Calculated properties

transition-state theory on r²SCAN+rVV10 (no better than guessing on published processes) gives the initial uptake of MoCl5 after the inhibitor ethanol (100 Pa; a full layer wherever it stays) on bare Mo(110) versus β-Si3N4(0001) with 6.0 OH and 6.0 NH per nm² (precursor at 10 Pa) (remark: this method missed its lab check on sticking probabilities; first steps on ideal surfaces, not a film's selectivity; the limits are for a further step that takes 1 s or no time; the slab has a lower form; this approach missed its lab check on selectivity; uptake on Mo(110) is rough; uptake on hydroxylated Si3N4 may be too high) a lower limit of log10 of the uptake rate on Mo(110) over that on hydroxylated Si3N4 (250 °C) of 0.0 and a upper limit of log10 of the uptake rate on Mo(110) over that on hydroxylated Si3N4 (250 °C) of 4.8. DFT (LDA) predicts that polar orthorhombic (Pca21) ZrO2 with Ca on 6.25% of the cation sites and W on 6.25% of the cation sites (stress-free, one quasi-random Zr28Ca2W2O64 cell, single domain, axis 1 the long one and 3 along the polarization as counted from fluorite) (remark: not checked against measurements) has a piezoelectric constant d33 of -3.8 pm/V, a piezoelectric constant d31 of -1.4 pm/V, a piezoelectric constant d32 of -2.6 pm/V, a piezoelectric constant d15 of -1.9 pm/V, a piezoelectric constant d24 of 9.9 pm/V and a piezoelectric constant d33,f of a clamped film (along c) of -5.21 pm/V. r²SCAN ΔSCF on r²SCAN+rVV10 geometries predicts that a surface Zn atom (bonded to 5 O; 1.0 Å below the adsorbate-free surface's top heavy atom; one of 2 alike) beside the adsorbed product of the step OH* + aniline → NHPh* + H2O on hydroxylated wurtzite ZnO(0001) (5.6 bridging OH/nm²) (coverage 0.92 per nm²) (remark: the slab has an unscreened polarization field; the slab's own field lowers the top's lines by roughly 0.2 eV against the substrate's; the product may have lower forms) has a core-level Zn 2p3/2 binding-energy shift (relative to the substrate's own line) of 0.10 eV and an initial-state part of the Zn 2p3/2 shift (relative to the substrate's own line) of -0.43 eV. HSE06 on r²SCAN geometries predicts that an O atom (bonded to 2 In and 1 Ga at 1.85 to 2.14 Å) in amorphous indium gallium oxide with an atomic In:Ga ratio of 3:1 (defect-free, quenched sample 1) (remark: such values missed their lab check; a learned potential made the glass) has a quadrupole coupling C_Q of ¹⁷O of 6.35 MHz. DFT (r2SCAN) gives palladium diantimonide (Pa-3, #205) (r2SCAN structure) a product ρλ of resistivity and mean free path (constant mean free path) of 30.6 ×10⁻¹⁶ Ω m². BEEF-vdW on rev-vdW-DF2 geometries gives an ordered monolayer of the alcohol C12H26O (R-OH → RO* + ½ H2, R = dodecyl) on bare Mo(110) substrate (4.77 molecules per nm², 1 per cell) (remark: this kind of calculation missed its lab check; such changes were mostly too negative) a change in work function on coating of -2.03 eV. B2GP-PLYP-D3(BJ)//ωB97X-D3(BJ) predicts that Ge(GeH3)Cl3 → GeCl3 + GeH3 (gas phase) (remark: not checked against measurements) has a bond dissociation energy at 0 K of 2.96 eV. HSE06 on r²SCAN geometries gives an O atom (neighbours Ga at 1.81 Å (which has 4 O), In at 2.07 Å (5 O), In at 2.11 Å (5 O); 3.23 Å from the defect) at an O vacancy (charge +1; the missing O was bonded to 2 In and 1 Ga; nearest metals In at 1.9 Å, In at 2.0 Å, Ga at 2.6 Å, Ga at 2.7 Å and In at 3.5 Å) in amorphous InGaZnO4 (remark: not checked against measurements; a learned potential made the glass) an isotropic ¹⁷O hyperfine coupling of -33.6 MHz, a principal ¹⁷O hyperfine value (smallest in size) of -22.8 MHz, a principal ¹⁷O hyperfine value (middle in size) of -22.9 MHz and a principal ¹⁷O hyperfine value (largest in size) of -55.1 MHz. PBEsol + Boltzmann transport with a constant mean free path predicts that orthorhombic copper germanium selenide (r2SCAN structure, axes a < c < b) (remark: the same calculation in r2SCAN missed its lab check; it has a gap, or nearly one, in some functional, so may be no metal; so anisotropic that a polycrystal's value can lie far from the mean) has an apparent carrier density from the size of the mean Hall coefficient at 295 K of 0.306 ×10²² cm⁻³ and a Hall mobility at 295 K per nm of mean free path of 2.10 cm²/(V s). DFT-PBEsol predicts that wurtzite AlN with B on 16.7% of the cation sites and Lu on 16.7% of the cation sites (stress-free, one quasi-random Al32B8Lu8N48 cell) has a longitudinal sound speed along c at open circuit of 7.18 km/s. ωB97X-D3(BJ) predicts that the transition state of the gas-phase oxidative addition Ru(CO)4 + Si2H6 → Ru(SiH3)2(CO)4 (singlet path) has a Si-Si distance (breaking bond) of 2.37 Å, a Si-Si Mayer bond order (breaking bond) of 0.81, a Ru-Si distance (shorter forming bond) of 2.75 Å, a Ru-Si Mayer bond order (shorter forming bond) of 0.30, a Ru-Si distance (longer forming bond) of 2.91 Å and a Ru-Si Mayer bond order (longer forming bond) of 0.22. r²SCAN ΔSCF on r²SCAN+rVV10 geometries gives an O atom (bonded to C, and to Si of the surface) of intact adsorbed HCOOH on clean Si-Co-Si trilayer-terminated CoSi2(111) (coverage 0.91 per nm²) (remark: its lab check passed, but had no case like this; at best metastable, as a reacted form is lower) a core-level O 1s binding energy (from the Fermi level, calibrated to one measured line) of 533.13 eV. ωB97X-D3(BJ) gives gaseous SiH3(NCO) (name: (isocyanato)silane) a Si-H distance (center to ligand) of 1.478 Å, a Si-N distance of 1.713 Å, a H-Si-H angle of 110 degrees, a smallest H-Si-N angle of 108 degrees and a largest H-Si-N angle of 109 degrees. LAK on r²SCAN geometries gives an O atom (bonded to 3 In and 1 Zn at 2.05 to 2.40 Å) in In-Ga-Zn oxide (amorphous, 3:1:2 metal atomic ratio) (defect-free, quenched sample 2) (remark: such values missed their lab check; a learned potential made the glass) a quadrupole coupling C_Q of ¹⁷O of 3.93 MHz. r²SCAN ΔSCF on r²SCAN+rVV10 geometries gives a C atom (in C3H9HfO3; bonded to 3 H and O; one of 3 alike) of the adsorbed product of the step O-H* + Hf(OMe)4 → O-Hf(OMe)3* + MeOH on α-cristobalite SiO2(101) with 4.9 single silanols per nm² (coverage 0.61 per nm²) (remark: not checked against measurements; the product may have lower forms) a core-level C 1s binding-energy shift (relative to C bonded to 3 H and O in gaseous Hf(OMe)4) of 0.04 eV, an initial-state part of the C 1s shift (relative to C bonded to 3 H and O in gaseous Hf(OMe)4) of 0.67 eV and a final-state (screening) part of the C 1s shift (relative to C bonded to 3 H and O in gaseous Hf(OMe)4) of -0.63 eV. r²SCAN+rVV10 gives the reaction Cl* + H* → HCl(g) (recombinative desorption) at neighbouring atoms of two dimers in one row (Si-Cl and Si-H) on otherwise H-covered Si(001)-2×1, with one As atom just under the site (2.36 nm² cell) a Cl-H distance at the transition state (a bond that the reaction forms) of 1.42 Å, a Si-H distance at the transition state (a bond that the reaction breaks) of 2.00 Å, a Si-Cl distance at the transition state (a bond that the reaction breaks) of 3.32 Å and a lower bound on the transition state's imaginary frequency of 31 cm-1. B3LYP-D4/C-PCM gives the second intermediate in the aqueous cleavage of the Si-Si bond of SiH(OSiH3)(SiH3)-SiH3 (a cluster model of silicon's native oxide) by OH⁻ (3 further explicit waters, etchant at 1 mol/L, associative path; at this point: with the bond broken and a new group on the center) a Si-Si distance (bond to the leaving group) of 4.051 Å. ωB97M-V/SMD//B3LYP-D4 gives the H3O⁺-promoted hydrolysis of the Si–N bond of the Si3N4 model cluster Si(NHSiH3)(NH2)2-NHSiH3 in water (3 further explicit waters, etchant at 1 mol/L, associative path) (remark: this method missed its lab check; in ωB97M-V/SMD it lies below a neighboring minimum, so is no barrier from that side) a Gibbs energy of the third transition state relative to the separated reactants (3 H transfers, 25 °C) of 1.2 kJ/mol and a Gibbs energy of the fourth transition state relative to the separated reactants (H transfer, 25 °C) of 5.7 kJ/mol. rev-vdW-DF2 gives solid W(C2HF2N)(CO)5 (C2HF2N has SMILES [C-]#[N+]C(F)F) (molecular crystal, space group P-1, 2 formula units per primitive cell, hypothetical packing copied from the Cr analogue) (remark: this method missed its lab check on differences between like compounds; this functional's sublimation energies depend on the pseudopotentials) a static sublimation energy (no vibrations) of 92.3 kJ/mol, a sublimation enthalpy at 298 K of 86.6 kJ/mol, an energy to separate the crystal into unrelaxed molecules of 93.6 kJ/mol and an energy change of a free molecule on relaxing from its shape in the crystal of -1.3 kJ/mol. DFT (r2SCAN) gives Ge on Si's site next to interstitial O in beta-Si3N4 (P63/m) (charge 0) (remark: such values missed their lab check) an initial-state N 1s binding-energy shift from the perfect crystal (one atom 1.1 Å from the defect's centre) of 2.60 eV, an initial-state N 1s binding-energy shift from the perfect crystal (one atom 2.0 Å from the defect's centre) of 0.14 eV, an initial-state Si 2p binding-energy shift from the perfect crystal (one atom 2.3 Å from the defect's centre) of 0.38 eV, an initial-state N 1s binding-energy shift from the perfect crystal (one atom 2.4 Å from the defect's centre) of 0.31 eV, an initial-state Si 2p binding-energy shift from the perfect crystal (one atom 2.5 Å from the defect's centre) of 0.25 eV and an initial-state Si 2p binding-energy shift from the perfect crystal (one atom 2.7 Å from the defect's centre) of 0.03 eV. LAK on r²SCAN geometries predicts that Mg-doped ZnO (P63mc, 6.25% of Zn sites substituted, 2.6×10²¹ cm⁻³) (periodic array of neutral dopants, at the undoped r2SCAN lattice, no spin-orbit coupling) (remark: the same calculation in HSE06 missed its lab check) has a computed change in the band gap on doping (between the host-like band edges) of 0.134 eV. ωB97M-V/C-PCM//B3LYP-D4 gives the formation of In(OH)2(OOH)(H2O) and In(OH)3(H2O) from H2O2 and In(OH)2(OIn(OH)2(H2O))(H2O) in aqueous solution (undissociated molecules at 1 mol/L in pure water, no explicit solvent) (remark: checked against only a few measurements) a Gibbs energy of reaction at 25 °C of 53.2 kJ/mol. r²SCAN with HSE06 band edges predicts that the point defect W_Sc in cubic scandium sesquioxide (on the 8a site with 6 O neighbours at a mean 2.12 Å, with the pure elements as reservoirs) (remark: not checked against measurements) has a formation energy with Fermi level in mid gap of 4.79 eV and a most stable charge with Fermi level in mid gap of 2 e. DFT-PBEsol gives tetragonal (P42/nmc) Hf0.5Zr0.5O2 with Ca on 3.12% of the cation sites and compensating vacancies on 1.56% of the O sites (clamped to the polar phase's (111) plane at 0% biaxial strain, in its own lowest orientation, one quasi-random Zr16Hf15CaO63 cell) (remark: the same calculation in r2SCAN+rVV10 missed its lab check; functionals disagree widely) a mean static permittivity (at fixed strain) of 63.4, a static permittivity normal to the film (at fixed strain, with its fourfold axis at about 55° to the film's normal) of 77.6, a lowest principal static permittivity (at fixed strain) of 20.7, a middle principal static permittivity (at fixed strain) of 64.4 and a highest principal static permittivity (at fixed strain) of 105.0.